crystal & symmetry & method & remark & directionally averaged hole effective mass (harmonic mean) [m0] \\
\hline
GaAl$_{2}$BN$_{4}$ & Cm & PBE & doubtful & 1.030 \\